DFT results

formula & symmetry & case & method & remark & result \\
\hline
3C-SiC & - & O$_\text{C}$, charge +1, 1 unpaired electron, no free-carrier scattering, 1e20 defects/cm³ & PBEsol (partly with r2SCAN force constants) + T-matrix and Boltzmann transport & the same calculation in r2SCAN missed its lab check on dopants that give free carriers; the defect's scattering is probably a little low; leaves out scattering by the defect's spin or reorientation & average defect scattering rate of 2 THz phonons from the force-constant difference alone 0.31 ns⁻¹; average defect scattering rate of 3 THz phonons from the force-constant difference alone 2.2 ns⁻¹; average defect scattering rate of 4 THz phonons from the force-constant difference alone 14 ns⁻¹; average defect scattering rate of 6 THz phonons from the force-constant difference alone 250 ns⁻¹; average defect scattering rate of 8 THz phonons from the force-constant difference alone 56 ns⁻¹; average defect scattering rate of 12 THz phonons from the force-constant difference alone 92 ns⁻¹ \\
BaCuBi & P63/mmc & r2SCAN structure & LAK + Boltzmann transport with a constant mean free path & not checked against measurements; without dispersion, so weakly bound layers or chains may lie too far apart; its Fermi surface is small, so slight doping could change this greatly; it has a gap, or nearly one, in some functional, so may be no metal & transverse ordinary magnetoresistance Δρ/ρ$_{0}$ (three-axis mean, B × mean free path = 100 T·nm) 7.4 %; transverse ordinary magnetoresistance Δρ/ρ$_{0}$ (three-axis mean, B × mean free path = 1000 T·nm) 360 %; longitudinal Lorentz-force magnetoresistance Δρ/ρ$_{0}$ (three-axis mean, B × mean free path = 100 T nm) 0.14 %; longitudinal Lorentz-force magnetoresistance Δρ/ρ$_{0}$ (three-axis mean, B × mean free path = 1000 T nm) 1.3 % \\
atomic silicon on Ru(0001) & - & 1.7 Si atoms/nm², most stable site & rev-vdW-DF2 & - & lowest of the three Si normal-mode frequencies in a rigid host 205 cm-1; middle of the three vibrational frequencies of Si (host atoms fixed) 207 cm-1; Si local vibrational mode (LVM) frequency, highest of three, host frozen 333 cm-1 \\
monoclinic HfO$_{2}$ & - & H$_\text{O}$, on the 4e site with 3 Hf + 1 O neighbours at a mean 2.19 Å, with the pure elements as reservoirs & DFT-HSE06 & not checked against measurements & ΔH$_{f}$ (E$_{F}$ = E$_{VBM}$ + E$_{g}$/2) 3.80 eV; equilibrium charge state for a mid-gap Fermi level 1 e; formation energy at the VBM for charge state +1 0.95 eV; formation energy at the VBM for charge state 0 6.22 eV; formation energy at the VBM for charge state -1 11.63 eV \\
the reaction Ni(CH3NC(CH3)NCH2)(Me-amd)* → Ni(Me-amd)* + CH3NC(CH3)NCH2* on Ni-terminated δ-Ni2Si(100) (axes b < a < c) & - & Me-amd: N,N'-dimethylacetamidinate & optB88-vdW//rev-vdW-DF2 & this method puts whole depositions too far uphill & ΔE of reaction with adsorbates at infinite separation -0.24 eV \\
amorphous InGaZnO$_{4}$ surface with OH at an areal density of 6.9 nm⁻² & - & C atom (bonded to 2 H, C and In; one of 3 alike) of intact adsorbed InEt3, coverage 0.86 per nm² & HSE06 ΔSCF on r2SCAN+rVV10 geometries & its lab check passed, but had no case like this; one small patch, and a learned potential made the glass; the surface is metastable, as it has a lower form & C 1s core ionization energy (relative to the vacuum level of the surface with no adsorbate, calibrated using one experimental peak) 288.19 eV \\
gas-phase reaction Zr(NMe2)3(OEt) → Zr(NMe2)3 + OEt & - & - & ωB97M-V//PBE0-D3(BJ) & not checked against measurements & reaction enthalpy for bond cleavage at 298 K 481.6 kJ/mol; ΔG$_{rxn}$ at 298 K and 1 bar 432 kJ/mol; ΔG$_{rxn}$ at 500 K and 1 bar 394 kJ/mol; ΔG$_{rxn}$ at 700 K and 1 bar 357 kJ/mol \\
As(OEt)3 adsorbed on α-cristobalite SiO2(101) with 4.9 single silanols per nm² & - & coverage 0.61 per nm², intact & r2SCAN+rVV10 & - & total Bader charge summed over the adsorbate atoms, net of nuclear charge 0.08 e; ΔE$_{vac}$ on adsorption -0.70 eV \\